DFT results

PBE+D3(BJ)+SOC predicts that copper(I) iodide (P3m1) has an electron effective mass m* of 0.22 m₀. In experiments on CuI (cubic (Td)), the electron mass is 0.3 m_e (single crystal).

PBE predicts that a (1 0 0)-oriented Cr3NbC4 surface (C2/m) (4.8 Å film) has an average distance from each atom to its closest neighbor of 1.891 Å, a slab thickness d between the centres of the outermost atoms of 4.134 Å and a shortest interatomic distance d_min of 1.770 Å.

PBE predicts that the (11-20) surface of InGaSb2 (P3m1) (11.1 Å film) (remark: doubtful: it includes the strain energy of another functional's geometry) has a surface energy per unit area of 0.3 J/m2.

SCAN gives a P-for-S substitution (next to 1 Pd and 3 Pt) in PtPdS2 (Pmmm) (16.7% P) a computed largest energy gap near the Fermi level of 0.355 eV and a computed HOMO-LUMO gap of 0.000 eV.

PBE+D3(BJ) gives the (10-10) surface of NiAs-type SnCu (P63/mmc) (10.6 Å film) an average DOS within approximately ±0.2 eV of the Fermi level of 0.459 states/eV per atom.

RPBE gives Co4GeSi3 (R3) a computed HOMO-LUMO gap of 0.000 eV.

LDA predicts that a sheet of TaMoS4 (Pm) (1 layer) has a WF of 6.2 eV.

HSE06@PBE predicts that the (111) surface of C (Fd-3m) (8.2 Å film, hydrogen-capped) has a computed minimum direct band gap of 3.571 eV. Experimentally, bulk C (diamond, Fd-3m) has a smallest direct gap of 7.0 eV (approximate, optical spectrum threshold).

PBE0@PBE predicts that the (110) surface of GeSiO4 (C2221) (5.0 Å film) has a valence band maximum below the vacuum level of 10.2 eV.

WC predicts that a 2D form of Bi2Br5Cl (remark: doubtful) has a valence band maximum below the vacuum level of 7.4 eV.

rSCAN predicts that the neutral Li vacancy in LiNaO (P63/mmc) (24-atom cell) (remark: doubtful: the moment doesn't fit the electron count, so bands are partly filled on this k-mesh) has a net spin magnetization integrated over the cell of 0.895 μB and a maximum atom-resolved spin moment of 0.260 μB.

PBE gives a (10-10)-oriented wurtzite gallium nitride surface (P63mc) (11.2 Å film) a surface energy per unit area of 1.6 J/m2.

vdW-DF-cx gives a neutral Nb-on-W antisite in NbWSe2Te2 (P-6m2) (24-atom cell) (remark: doubtful: the average over energy may be far from the value at the Fermi level itself, and can even change the other way) an average DOS within approximately ±0.4 eV of the Fermi level of 0.629 states/eV per atom.

PBE predicts that a sheet of WSSe (Imm2) (1 layer) has a valence band maximum below the vacuum level of 5.3 eV.

LDA predicts that Pd3B (Pnma) has an average DOS within approximately ±0.4 eV of the Fermi level of 0.398 states/eV per atom.

MACE-MPA-0 (machine-learned potential) predicts that the neutral Pd vacancy (8-fold site) in Pd5La (P6/mmm) (36-atom cell, Pd-rich) has an E_f of 1.3 eV.

r2SCAN gives the neutral Ti vacancy in TiZrBa2O6 (Fm-3m) (40-atom cell) a mean outward displacement of first-shell atoms from the defect site of 0.126 Å and a maximum host-atom displacement Δr_max of 0.126 Å.

B3LYP gives Zr3Te2S (R32) a computed HOMO-LUMO gap of 0.000 eV.

PBEsol gives a (1 1 0)-oriented Ti2CN surface (P4/mmm) (8.5 Å film) an average distance from each atom to its closest neighbor of 2.057 Å, a slab thickness d between the centres of the outermost atoms of 6.497 Å and a shortest interatomic distance d_min of 1.970 Å.

revPBE predicts that a 2D form of GaInSSe (R3m) (1 layer) has an electron affinity χ of 4.3 eV.

PBE gives a Cu-for-Zn substitution in B2 ZnMn (Pm-3m) (1 in 16) a cell length a of 3.015 Å, a mean dopant-site bond length (CN = 8) of 2.591 Å and a relative change in volume per atom of -0.533 %.

PBEsol predicts that a (11-20)-oriented wurtzite indium nitride surface (P63mc) (3.6 Å film) has an electron affinity χ of 4.5 eV. Experimentally, InN (P63mc) has an electron affinity of 5.8 eV (approximate).

PBEsol gives a (100)-cut slab of In3PAsSb (about 9 Å thick ({100} on the underlying tetragonal axes), with Bi for the outermost As) an electron affinity χ of 4.1 eV.

PBEsol predicts that a (0 0 1)-oriented ZnMg2O3 surface (Immm) (9.0 Å film) has a valence band maximum below the vacuum level of 4.4 eV.